Simulation summary

r²SCAN+rVV10 predicts that In4As3S (space group I-42m) has a K0 of 53 GPa.
hybrid DFT (HSE06) predicts that NbCoSn (space group F-43m) has a computed direct band gap of 1.69 eV.
r²SCAN+rVV10 predicts that SrAl4O7 (space group C2/c) has a density ρ of 3.28 g/cc, an energy relative to the most stable decomposition products of 30 meV per atom and an atomization energy per atom of 6.42 eV atom⁻¹. As measured, SrAl4O7 (β, orthorhombic, Cmme) has a density of 4.84 g/cm³ (single crystal, X-ray density, phase prepared at high pressure).
the study of a defect (r²SCAN+rVV10, against HSE06's band edges) predicts that interstitial Co in Cu2CdSnTe4 (space group I-42m) has a ΔEf of the defect at midgap under optimal growth conditions for its formation of 1.90 eV and an interstitial formation energy at mid-gap (elemental reference) of 1.72 eV.
hybrid DFT (HSE06) predicts that SrCaSi (space group Pnma) has a formation enthalpy of -0.48 eV atom⁻¹.
DFT (r2SCAN) predicts that Hf5GaSn3 (space group P63/mcm) has a total magnetic moment per atom of 0.00 μ_B/atom.
DFT (r2SCAN) predicts that NbRhGe (space group Pnma) has a cell volume per atom of 15.4 Å³/atom.
hybrid DFT (HSE06) gives BaEuZr2O6 (space group P4/mmm) (remark: the magnetic order is undecided) a total magnetic moment per atom of 0.70 μ_B/atom.